Co at the (21-31) twin boundary in hcp Ru, substitutional at the most compressed Ru site, one solute per 0.93 nm²
functional: DFT-r2SCAN
remark: this method missed its lab check
solute binding energy relative to a substitutional site in bulk Ru, negative if bound: -0.29 eV

P segregant at the Ti-terminated Ru(0001)/TiN(111) coincidence interface, solute replacing the most compressed Ru atom, one per 1.01 nm², 16:13 surface-cell coincidence, 13.9° rotation, strain on TiN 0.3% and 0.3%
functional: DFT-r2SCAN
remark: not checked against measurements; an idealized interface, with no sites tried inside the TiN
solute binding energy relative to a substitutional site in bulk Ru, negative if bound: -0.30 eV

Ru(0001)/β-Si3N4(0001) CSL heterointerface containing Ti, solute coverage 1 atom per 1.58 nm², 25:3 coincidence cell, 30° rotation, Si3N4 strained 2.6% and 2.6%
functional: RPBE
remark: not checked against measurements; an idealized interface, with no sites tried inside the Si3N4
lowest segregation energy, referenced to a substitutional site in bulk Ru (negative values favour segregation): -1.12 eV

interfacial Cu at coincident Ru(0001)/low-quartz SiO2(0001) (O-terminated), solute replacing the most compressed Ru atom, one per 0.82 nm², 13:4 surface-cell coincidence, 13.9° rotation, strain on SiO2 -0.9% and -0.9%
functional: DFT-r2SCAN
remark: not checked against measurements; an idealized interface, with no sites tried inside the SiO2
solute binding energy relative to a substitutional site in bulk Ru, negative if bound: -0.35 eV